Relaxed structures from a DFT study of these cases:
- bis(hexafluoroacetylacetonato)copper adsorbed on a full inhibitor layer of butanethiol (bound by BuSH → C4H9S* + ½ H2; 6.1 per nm²) on bare Cu(111)
- the reaction Cu(hfac)2 → Cu(hfac)* + hfac* (Cu(hfac)2 = bis(hexafluoroacetylacetonato)copper) at a full inhibitor layer of butanethiol (bound by BuSH → C4H9S* + ½ H2; 6.1 per nm²) on bare Cu(111)
- the reaction [C4H9S]* + Cu(hfac)2 → hfac* + [C4H9S]Cu(hfac)* (Cu(hfac)2 = bis(hexafluoroacetylacetonato)copper) at a full inhibitor layer of butanethiol (bound by BuSH → C4H9S* + ½ H2; 6.1 per nm²) on bare Cu(111)
- bis(hexafluoroacetylacetonato)copper adsorbed on a full inhibitor layer of butanethiol (bound by BuSH → C4H9S* + ½ H2; 6.1 per nm²), less one molecule per cell, on bare Cu(111)
- the reaction [C4H9S]* + Cu(hfac)2 → hfac* + [C4H9S]Cu(hfac) (Cu(hfac)2 = bis(hexafluoroacetylacetonato)copper) at a full inhibitor layer of butanethiol (bound by BuSH → C4H9S* + ½ H2; 6.1 per nm²), less one molecule per cell, on bare Cu(111)

They can include metastable forms and reference structures, such as a clean host or a free molecule. Learned potentials proposed many of the starting structures, and made any amorphous part.

A slab (C46Cu109F12H83O4S9), relaxed in r2SCAN+rVV10 with the first 54 atoms held:
263
Lattice="13.0813 0 0 -6.5407 11.3288 0 0 0 32.5" pbc="T T F"
Cu 2.907 0 6
Cu 7.267 0 6
Cu 11.628 0 6
Cu 0.727 1.259 6
Cu 5.087 1.259 6
Cu 9.448 1.259 6
Cu -1.454 2.518 6
Cu 2.907 2.518 6
Cu 7.267 2.518 6
Cu 0.727 3.776 6
Cu 5.087 3.776 6
Cu 9.448 3.776 6
Cu -1.454 5.035 6
Cu 2.907 5.035 6
Cu 7.267 5.035 6
Cu -3.634 6.294 6
Cu 0.727 6.294 6
Cu 5.087 6.294 6
Cu -1.454 7.553 6
Cu 2.907 7.553 6
Cu 7.267 7.553 6
Cu -3.634 8.811 6
Cu 0.727 8.811 6
Cu 5.087 8.811 6
Cu -5.814 10.07 6
Cu -1.453 10.07 6
Cu 2.907 10.07 6
Cu 1.454 0 8.056
Cu 5.814 0 8.056
Cu 10.174 0 8.056
Cu -0.727 1.259 8.056
Cu 3.634 1.259 8.056
Cu 7.994 1.259 8.056
Cu 1.454 2.518 8.056
Cu 5.814 2.518 8.056
Cu 10.174 2.518 8.056
Cu -0.727 3.776 8.056
Cu 3.634 3.776 8.056
Cu 7.994 3.776 8.056
Cu -2.907 5.035 8.056
Cu 1.454 5.035 8.056
Cu 5.814 5.035 8.056
Cu -0.727 6.294 8.056
Cu 3.634 6.294 8.056
Cu 7.994 6.294 8.056
Cu -2.907 7.553 8.056
Cu 1.454 7.553 8.056
Cu 5.814 7.553 8.056
Cu -5.087 8.811 8.056
Cu -0.727 8.811 8.056
Cu 3.634 8.811 8.056
Cu -2.907 10.07 8.056
Cu 1.454 10.07 8.056
Cu 5.814 10.07 8.056
Cu 2.169 1.246 10.132
Cu 10.892 1.242 10.13
Cu 6.531 1.252 10.126
Cu 0.003 2.518 10.095
Cu 4.362 2.527 10.091
Cu 8.723 2.526 10.1
Cu 10.892 3.746 10.099
Cu 2.189 3.769 10.108
Cu 6.534 3.766 10.09
Cu -0.006 5.023 10.106
Cu 8.694 5.026 10.127
Cu 4.34 5.052 10.118
Cu -2.196 6.297 10.096
Cu 2.188 6.288 10.099
Cu 6.515 6.298 10.11
Cu -0.002 7.534 10.086
Cu 4.366 7.524 10.09
Cu 8.707 7.519 10.122
Cu -2.197 8.803 10.133
Cu 2.173 8.798 10.132
Cu 6.532 8.789 10.134
Cu -4.357 10.068 10.097
Cu -0.001 10.066 10.094
Cu 4.361 10.059 10.093
Cu -2.178 11.312 10.101
Cu 2.185 11.308 10.096
Cu 6.544 11.305 10.09
Cu 0.727 1.245 12.14
Cu 5.1 1.275 12.141
Cu 9.457 1.269 12.138
Cu 2.911 2.547 12.131
Cu 7.267 2.573 12.132
Cu 5.063 3.781 12.112
Cu -1.439 5.023 12.09
Cu 7.24 5.038 12.126
Cu 0.745 6.327 12.131
Cu -1.443 7.475 12.142
Cu 2.935 7.476 12.11
Cu 0.73 8.801 12.137
Cu 5.097 8.767 12.114
Cu -5.809 10.092 12.137
Cu -1.445 10.11 12.147
Cu 0.735 11.272 12.135
Cu 5.096 11.264 12.135
Cu -1.449 2.566 12.156
Cu 0.735 3.72 12.157
Cu 9.473 3.762 12.183
Cu 2.92 5.024 12.182
Cu -3.606 6.291 12.19
Cu 7.238 7.459 12.175
Cu -3.625 8.779 12.152
Cu 2.912 10.11 12.154
Cu -3.631 11.268 12.165
S 5.554 5.369 13.613
S 3.631 1.221 13.915
S 7.923 1.237 13.888
S 12.277 1.248 13.905
S 1.329 5.035 13.932
S -0.792 8.774 13.902
S 3.628 8.774 13.86
S 7.946 8.821 13.904
S 9.455 5.021 14.062
H 6.838 3.817 14.947
H -1.555 5.854 15.021
H -1.616 4.084 15.05
H 9.72 0.326 15.21
H 1.025 0.44 15.244
H 0.993 2.21 15.187
C 5.998 4.481 15.164
C -2.196 4.993 15.235
H 3.246 5.725 15.234
H 1.06 7.925 15.191
H 5.502 8.174 15.241
H -3.313 9.654 15.232
H 5.218 9.922 15.243
H -1.373 11.262 15.24
C 9.079 1.203 15.335
C 0.379 1.317 15.328
H 5.559 1.653 15.296
H 9.702 2.098 15.251
H 3.014 3.961 15.261
H -3.435 7.889 15.316
C 0.376 8.764 15.339
C 4.735 8.945 15.33
H 0.95 9.693 15.273
C 4.744 0.933 15.368
H 5.135 3.87 15.44
C 2.508 4.927 15.356
C -4.005 8.82 15.374
H 7.222 6.039 15.954
C 6.353 5.451 16.274
H 5.526 6.157 16.429
C 8.294 1.175 16.631
C -0.394 1.35 16.632
H -1.075 2.209 16.625
C -2.759 5.036 16.647
C 1.729 5.038 16.65
H -0.972 7.717 16.64
H 3.457 7.817 16.632
C -0.404 8.655 16.636
C 3.928 8.808 16.606
H 3.106 9.534 16.604
H 3.171 0.321 16.694
H 7.644 0.292 16.653
H 12.045 0.464 16.695
C 3.963 1.077 16.658
H 3.45 2.047 16.668
H 7.623 2.04 16.659
H 0.944 4.274 16.657
H 1.205 6.001 16.672
H 7.59 8.105 16.746
C -4.784 8.938 16.67
H -1.149 9.455 16.681
H -5.389 9.853 16.654
H 9.618 4.204 16.774
H -3.353 5.951 16.764
H 7.43 3.978 17.409
H -1.115 4.053 17.622
C 6.661 4.737 17.586
H -0.988 5.791 17.618
C -1.701 4.97 17.741
H 1.188 0.554 17.85
H 9.869 2.05 17.81
H 1.163 2.296 17.78
H 1.251 7.939 17.811
H 5.643 8.334 17.822
H -3.131 9.745 17.787
H 5.403 0.016 17.858
H 9.837 0.304 17.857
C 4.852 0.963 17.893
C 9.191 1.19 17.866
C 0.514 1.416 17.855
H 5.613 1.75 17.859
H 3.112 3.928 17.878
H 5.769 4.205 17.938
C 2.585 4.889 17.904
H 3.375 5.654 17.91
H -3.297 8.013 17.926
C 0.49 8.726 17.87
C -3.873 8.946 17.896
C 4.781 9.006 17.853
H 1.037 9.677 17.86
H 5.195 10.019 17.866
H 8.062 6.201 18.348
C 7.144 5.697 18.657
H 6.393 6.48 18.836
C -2.301 5.011 19.139
H 3.492 7.742 19.119
C 3.988 8.784 19.135
C 4.07 1.061 19.195
C 8.4 1.246 19.167
C -0.257 1.455 19.168
H 7.78 2.145 19.211
H -0.919 2.324 19.217
H 0.957 4.231 19.176
C 1.751 4.982 19.176
H -0.824 7.646 19.223
C -0.285 8.597 19.175
C -4.632 9.129 19.203
H 3.086 9.398 19.181
H -5.198 10.065 19.206
H 3.302 0.286 19.256
H 7.731 0.385 19.266
H 12.201 0.564 19.288
H 3.57 2.029 19.284
H 10.057 4.202 19.282
H -2.827 5.953 19.319
H 1.267 5.961 19.261
H -1.02 9.399 19.281
H 7.737 8.32 19.373
H 7.327 5.201 19.611
H -1.532 4.91 19.906
H 9.06 1.252 20.036
H 0.419 1.506 20.025
H 0.381 8.643 20.039
H 4.556 9.038 20.04
H 4.725 0.952 20.06
H 2.361 4.821 20.066
Cu 4.598 6.953 20.091
H -3.955 9.152 20.06
O 4.7 5.141 20.642
O 6.077 7.679 21.324
F 5.921 2.729 21.633
F 2.305 10.214 21.561
F -0.086 4.155 21.849
F 3.774 2.913 21.857
C 5.052 4.904 21.86
C 4.941 3.429 22.244
C 6.314 7.038 22.362
F -1.322 5.83 22.453
F 0.429 10.077 22.637
C 5.788 5.767 22.742
H -0.085 7.799 22.653
C 1.73 9.767 22.701
C -0.219 5.129 22.761
C 1.047 5.998 22.807
C 0.905 7.386 22.759
C 1.989 8.261 22.84
O 2.105 5.318 22.899
Cu 3.825 6.152 22.902
F 8.564 7.216 23.032
O 3.213 7.985 22.984
F 7.348 9.001 23.208
C 7.331 7.678 23.327
F 5.069 3.23 23.565
H 6.15 5.334 23.665
F 2.271 10.442 23.716
F -0.422 4.55 23.952
F 7.078 7.37 24.608

A slab (C36Cu108H81S9), relaxed in r2SCAN+rVV10 with the first 54 atoms held:
234
Lattice="13.0813 0 0 -6.5407 11.3288 0 0 0 27.5" pbc="T T F"
Cu 2.907 0 6
Cu 7.267 0 6
Cu 11.628 0 6
Cu 0.727 1.259 6
Cu 5.087 1.259 6
Cu 9.448 1.259 6
Cu -1.454 2.518 6
Cu 2.907 2.518 6
Cu 7.267 2.518 6
Cu 0.727 3.776 6
Cu 5.087 3.776 6
Cu 9.448 3.776 6
Cu -1.454 5.035 6
Cu 2.907 5.035 6
Cu 7.267 5.035 6
Cu -3.634 6.294 6
Cu 0.727 6.294 6
Cu 5.087 6.294 6
Cu -1.454 7.553 6
Cu 2.907 7.553 6
Cu 7.267 7.553 6
Cu -3.634 8.811 6
Cu 0.727 8.811 6
Cu 5.087 8.811 6
Cu -5.814 10.07 6
Cu -1.453 10.07 6
Cu 2.907 10.07 6
Cu 1.454 0 8.055
Cu 5.814 0 8.055
Cu 10.174 0 8.055
Cu -0.727 1.259 8.055
Cu 3.634 1.259 8.055
Cu 7.994 1.259 8.055
Cu 1.454 2.518 8.055
Cu 5.814 2.518 8.055
Cu 10.174 2.518 8.055
Cu -0.727 3.776 8.055
Cu 3.634 3.776 8.055
Cu 7.994 3.776 8.055
Cu -2.907 5.035 8.055
Cu 1.454 5.035 8.055
Cu 5.814 5.035 8.055
Cu -0.727 6.294 8.055
Cu 3.634 6.294 8.055
Cu 7.994 6.294 8.055
Cu -2.907 7.553 8.055
Cu 1.454 7.553 8.055
Cu 5.814 7.553 8.055
Cu -5.087 8.811 8.055
Cu -0.727 8.811 8.055
Cu 3.634 8.811 8.055
Cu -2.907 10.07 8.055
Cu 1.454 10.07 8.055
Cu 5.814 10.07 8.055
Cu 2.168 1.246 10.132
Cu 10.89 1.241 10.129
Cu 6.53 1.252 10.125
Cu 0.003 2.518 10.094
Cu 4.363 2.531 10.096
Cu 8.722 2.526 10.102
Cu 10.893 3.746 10.097
Cu 2.187 3.765 10.103
Cu 6.535 3.764 10.092
Cu -0.009 5.022 10.108
Cu 8.699 5.026 10.125
Cu 4.342 5.051 10.116
Cu -2.195 6.299 10.097
Cu 2.186 6.29 10.093
Cu 6.514 6.296 10.111
Cu -0.005 7.533 10.088
Cu 4.365 7.524 10.092
Cu 8.704 7.518 10.127
Cu -2.2 8.803 10.134
Cu 2.172 8.797 10.133
Cu 6.53 8.786 10.138
Cu -4.359 10.066 10.096
Cu -0.003 10.064 10.091
Cu 4.361 10.056 10.096
Cu -2.18 11.315 10.099
Cu 2.186 11.305 10.096
Cu 6.542 11.305 10.089
Cu 0.728 1.246 12.139
Cu 5.098 1.28 12.142
Cu 9.454 1.264 12.138
Cu 2.914 2.55 12.134
Cu 7.269 2.57 12.135
Cu 5.068 3.794 12.125
Cu -1.442 5.024 12.095
Cu 7.261 5.031 12.119
Cu 0.74 6.324 12.13
Cu -1.444 7.479 12.148
Cu 2.933 7.471 12.112
Cu 0.729 8.799 12.139
Cu 5.093 8.762 12.124
Cu -5.813 10.092 12.135
Cu -1.45 10.115 12.14
Cu 0.734 11.267 12.127
Cu 5.092 11.259 12.134
Cu -1.448 2.565 12.152
Cu 0.733 3.72 12.158
Cu 9.477 3.756 12.183
Cu 2.915 5.022 12.157
Cu -3.602 6.293 12.191
Cu 7.233 7.448 12.184
Cu -3.629 8.78 12.155
Cu 2.912 10.104 12.159
Cu -3.635 11.268 12.162
S 5.615 5.371 13.629
S 3.626 1.219 13.913
S 7.906 1.23 13.884
S 12.275 1.242 13.895
S 1.359 5.037 13.923
S -0.796 8.782 13.896
S 3.618 8.758 13.864
S 7.936 8.819 13.899
S 9.555 5.018 14.063
H 6.923 3.807 14.923
H -1.488 4.092 15.006
H -1.447 5.864 14.992
H 1.033 0.448 15.23
H 9.75 0.383 15.184
H 0.954 2.218 15.212
H 3.143 4.027 15.171
C 6.096 4.477 15.166
C -2.073 4.994 15.211
H 3.292 5.799 15.155
H 0.994 7.853 15.213
H -3.318 9.605 15.248
C 9.069 1.226 15.324
C 0.363 1.305 15.329
H 5.537 1.67 15.308
H 9.647 2.152 15.251
C 2.598 4.966 15.296
H -3.505 7.846 15.349
H 5.407 8.04 15.29
C 0.349 8.724 15.35
H 0.968 9.623 15.288
H 5.276 9.805 15.252
H -1.384 11.277 15.262
C 4.725 0.946 15.38
C -4.042 8.798 15.388
C 4.708 8.876 15.357
H 5.235 3.869 15.459
H 7.322 6.046 15.94
C 6.485 5.426 16.283
H 5.651 6.102 16.51
H 7.715 0.21 16.649
C 8.294 1.141 16.624
C -0.422 1.286 16.626
H -1.137 2.116 16.629
C -2.603 5.016 16.636
C 1.869 5.032 16.62
H -1.069 7.752 16.636
H 3.275 7.929 16.644
C -0.451 8.658 16.637
C 3.879 8.844 16.626
H 3.165 9.677 16.617
H -5.408 9.896 16.63
H 3.154 0.325 16.704
H 12.057 0.372 16.672
C 3.932 1.096 16.662
H 7.56 1.952 16.659
H 3.402 2.056 16.654
H 1.153 4.205 16.675
H 1.268 5.947 16.653
H 7.497 8.158 16.74
C -4.842 8.958 16.667
H -1.153 9.498 16.674
H 9.788 4.175 16.77
H -3.206 5.92 16.78
H 7.682 3.958 17.285
C 6.886 4.664 17.541
H -0.915 4.048 17.559
H -0.828 5.79 17.586
C -1.519 4.949 17.706
H 9.913 0.39 17.829
H 1.182 0.535 17.844
C 9.2 1.221 17.848
H 5.574 1.809 17.849
H 9.806 2.133 17.787
H 1.088 2.277 17.799
H 3.423 4.088 17.784
C 2.795 4.987 17.83
H 3.492 5.835 17.8
H 1.159 7.859 17.825
H -3.194 9.73 17.821
H 5.387 9.794 17.836
H 5.375 0.074 17.896
C 4.818 1.018 17.902
C 0.474 1.37 17.857
H 6.036 4.064 17.893
H -3.395 8.001 17.946
H 5.404 8.048 17.922
C 0.437 8.682 17.877
C -3.953 8.945 17.909
C 4.734 8.915 17.889
H 1.036 9.599 17.873
H 8.149 6.247 18.32
C 7.358 5.574 18.66
H 6.523 6.197 19.032
C -2.096 4.954 19.115
C 2.024 5.01 19.142
H 7.808 0.312 19.247
C 4.032 1.147 19.2
C 8.422 1.212 19.157
C -0.311 1.36 19.161
H 3.499 2.101 19.244
H 7.752 2.074 19.22
H -0.998 2.208 19.214
H 1.38 4.131 19.243
H 1.387 5.897 19.211
H -0.935 7.664 19.215
C -0.355 8.59 19.174
C 3.907 8.963 19.166
C -4.738 9.133 19.202
H 3.246 9.834 19.181
H -5.267 10.089 19.206
H 3.291 0.35 19.298
H 12.173 0.448 19.255
H 10.304 4.111 19.264
H -2.666 5.867 19.306
H 3.282 8.07 19.261
H 7.596 8.347 19.333
H -1.057 9.422 19.27
H 7.735 5.011 19.516
H -1.309 4.887 19.869
H 9.093 1.245 20.018
H 0.353 1.414 20.026
H 2.714 5.031 19.998
H 0.306 8.608 20.043
H 4.692 1.099 20.069
H 4.545 9.005 20.052
H -4.079 9.115 20.072
Cu 4.925 5.923 20.52

A slab (C46Cu109F12H83O4S9, net moment 0.6 μB), relaxed in r2SCAN+rVV10 with the first 54 atoms held:
263
Lattice="13.0813 0 0 -6.5407 11.3288 0 0 0 32.5" pbc="T T F"
Cu 2.907 0 6
Cu 7.267 0 6
Cu 11.628 0 6
Cu 0.727 1.259 6
Cu 5.087 1.259 6
Cu 9.448 1.259 6
Cu -1.454 2.518 6
Cu 2.907 2.518 6
Cu 7.267 2.518 6
Cu 0.727 3.776 6
Cu 5.087 3.776 6
Cu 9.448 3.776 6
Cu -1.454 5.035 6
Cu 2.907 5.035 6
Cu 7.267 5.035 6
Cu -3.634 6.294 6
Cu 0.727 6.294 6
Cu 5.087 6.294 6
Cu -1.454 7.553 6
Cu 2.907 7.553 6
Cu 7.267 7.553 6
Cu -3.634 8.811 6
Cu 0.727 8.811 6
Cu 5.087 8.811 6
Cu -5.814 10.07 6
Cu -1.453 10.07 6
Cu 2.907 10.07 6
Cu 1.454 0 8.056
Cu 5.814 0 8.056
Cu 10.174 0 8.056
Cu -0.727 1.259 8.056
Cu 3.634 1.259 8.056
Cu 7.994 1.259 8.056
Cu 1.454 2.518 8.056
Cu 5.814 2.518 8.056
Cu 10.174 2.518 8.056
Cu -0.727 3.776 8.056
Cu 3.634 3.776 8.056
Cu 7.994 3.776 8.056
Cu -2.907 5.035 8.056
Cu 1.454 5.035 8.056
Cu 5.814 5.035 8.056
Cu -0.727 6.294 8.056
Cu 3.634 6.294 8.056
Cu 7.994 6.294 8.056
Cu -2.907 7.553 8.056
Cu 1.454 7.553 8.056
Cu 5.814 7.553 8.056
Cu -5.087 8.811 8.056
Cu -0.727 8.811 8.056
Cu 3.634 8.811 8.056
Cu -2.907 10.07 8.056
Cu 1.454 10.07 8.056
Cu 5.814 10.07 8.056
Cu 10.893 1.24 10.141
Cu 2.182 1.257 10.146
Cu 6.528 1.255 10.128
Cu 0.011 2.506 10.102
Cu 4.378 2.55 10.117
Cu 8.722 2.509 10.089
Cu -2.165 3.751 10.092
Cu 2.191 3.767 10.097
Cu 6.537 3.764 10.092
Cu -0.009 5.019 10.125
Cu 8.738 5.018 10.1
Cu 4.342 5.05 10.133
Cu -2.182 6.304 10.116
Cu 2.18 6.297 10.09
Cu 6.509 6.278 10.066
Cu -0.024 7.526 10.103
Cu 4.357 7.515 10.096
Cu 8.693 7.514 10.124
Cu -2.198 8.805 10.109
Cu 2.176 8.799 10.106
Cu 6.505 8.774 10.11
Cu -4.357 10.08 10.093
Cu -0.022 10.078 10.104
Cu 4.358 10.062 10.098
Cu -2.177 11.315 10.123
Cu 2.179 11.303 10.099
Cu 6.538 11.312 10.08
Cu 7.34 5.045 12.05
Cu 9.449 1.238 12.144
Cu 2.96 2.607 12.148
Cu 7.253 2.587 12.133
Cu 0.741 3.689 12.137
Cu 9.469 3.705 12.12
Cu -1.432 5.051 12.139
Cu 2.898 5.056 12.133
Cu 0.726 6.367 12.142
Cu 2.925 7.508 12.123
Cu -3.711 8.782 12.106
Cu 0.724 8.812 12.078
Cu 5.074 8.761 12.125
Cu 7.254 9.98 12.09
Cu 0.71 11.258 12.146
Cu 0.745 1.195 12.157
Cu 5.088 1.286 12.154
Cu -1.441 2.552 12.15
Cu 5.118 3.902 12.197
Cu -3.641 6.369 12.183
Cu 7.178 7.481 12.174
Cu -1.449 7.564 12.21
Cu -1.461 10.07 12.209
Cu 2.905 10.089 12.165
Cu -3.667 11.219 12.185
Cu 5.105 11.239 12.154
S 5.847 5.676 13.575
S 12.306 1.231 13.9
S 3.521 1.265 13.871
S 7.897 1.254 13.867
S 1.355 5.049 13.867
S 10.134 5.004 13.866
S 3.584 8.793 13.922
S -1.54 8.819 14.102
H 0.59 9.707 14.846
H 7.322 4.305 14.925
H 0.59 7.936 14.863
H 5.664 8.106 14.947
H 5.492 9.877 14.949
C 6.795 5.245 15.105
C 0.005 8.824 15.122
C 4.978 8.933 15.149
H 9.742 1.947 15.246
H 5.371 2.003 15.218
H 3.201 4.349 15.235
H 7.551 6.03 15.191
H 3.005 6.113 15.239
H 5.133 0.248 15.316
H 9.496 0.19 15.299
H 0.892 0.265 15.348
H 0.988 2.032 15.323
H -1.169 4.246 15.29
C 2.476 5.16 15.333
H -1.322 6.016 15.301
C 0.304 1.184 15.41
C 4.626 1.215 15.354
C 8.992 1.16 15.358
C -1.875 5.076 15.374
H 5.315 4.283 16.342
C 5.953 5.174 16.366
H 5.276 6.035 16.419
C 4.396 8.865 16.543
C 8.173 1.317 16.622
C 3.824 1.402 16.627
H -1.147 2.166 16.646
H 3.233 2.324 16.555
H 7.653 2.283 16.596
H 9.742 4.086 16.586
C -2.724 4.993 16.626
C 1.674 5.066 16.617
H 0.896 5.838 16.622
H 9.66 5.837 16.648
H 3.749 7.983 16.611
C -0.339 8.843 16.603
H 11.817 0.419 16.661
H 3.108 0.581 16.74
H 7.39 0.551 16.655
C -0.547 1.248 16.663
H 1.149 4.103 16.653
H 3.74 9.727 16.707
H -0.974 9.709 16.826
H -0.936 7.958 16.858
H 1.543 8.017 17.236
H 1.516 9.762 17.167
H 7.546 4.307 17.526
H 6.095 7.935 17.485
C 0.922 8.891 17.463
C 6.849 5.149 17.603
H 7.473 6.05 17.601
H 6.083 9.677 17.631
H 5.492 2.243 17.694
C 5.436 8.793 17.652
H 9.834 1.98 17.814
H 3.357 4.469 17.812
H 3.063 6.188 17.814
H 9.539 0.262 17.911
C 0.28 1.203 17.946
C 9.034 1.235 17.879
C 4.726 1.476 17.855
H -1.158 4.172 17.864
C -1.896 4.982 17.909
C 2.558 5.216 17.85
H 0.894 0.294 17.956
H 5.266 0.53 17.97
H 0.987 2.042 17.953
H -1.316 5.911 17.977
C 6.091 5.068 18.918
H 5.503 4.15 18.992
H 5.402 5.908 19.029
H 4.045 7.841 19.02
C 4.758 8.672 19.008
C 0.635 8.947 18.955
C 3.954 1.78 19.128
H 3.401 2.719 19.05
H 9.749 3.885 19.109
C -2.768 4.82 19.147
H 11.802 0.397 19.221
C -0.594 1.248 19.193
C 8.236 1.439 19.158
H -1.2 2.159 19.218
H 7.723 2.405 19.157
H 1.284 4.114 19.224
C 1.783 5.085 19.153
H 9.588 5.634 19.23
H 1.01 5.855 19.229
H 0.013 9.812 19.204
H 7.475 0.665 19.278
H 3.226 0.986 19.333
H 0.099 8.056 19.289
H 4.21 9.581 19.269
H 1.554 9.022 19.539
H -2.331 7.671 19.552
H 6.777 5.092 19.766
H 5.489 8.485 19.797
S -4.123 9.216 19.768
H 8.879 1.403 20.039
H 4.624 1.855 19.985
H 2.439 5.184 20.019
H 0.001 1.223 20.106
H -2.17 4.807 20.061
C -2.624 8.333 20.371
H -1.853 9.097 20.479
Cu -4.19 10.9 21.088
Cu 7.314 9.042 21.151
H -1.014 6.375 21.289
H -3.529 6.768 21.542
F 4.503 5.016 21.584
F 3.033 10.537 21.551
O 6.783 7.204 21.708
C -2.779 7.558 21.663
F 6.593 1.532 21.832
F 0.594 3.613 21.828
O 1.568 1.122 21.853
O -2.377 11.255 21.868
O 5.783 9.875 21.951
C -1.443 6.965 22.109
C 5.682 6.964 22.256
H -0.739 7.783 22.296
F 6.479 4.724 22.425
H -3.157 8.231 22.443
C 4.799 9.238 22.412
C 4.414 0.963 22.528
C 2.204 2.006 22.488
C 5.382 5.472 22.507
C 4.675 7.865 22.615
C 3.588 10.135 22.717
C 5.897 1.114 22.913
C 3.544 2.004 22.87
C 1.325 3.205 22.879
H 3.768 7.481 23.059
H -2.229 5.241 23.165
F 2.036 4.257 23.311
F -0.123 11.276 23.3
H 3.926 2.841 23.431
C -1.574 6.095 23.351
F 2.635 9.508 23.418
F 3.951 11.227 23.389
F 4.827 5.269 23.713
H -0.605 5.709 23.671
F 6.097 2.006 23.89
F 0.473 2.857 23.854
H -1.998 6.664 24.181
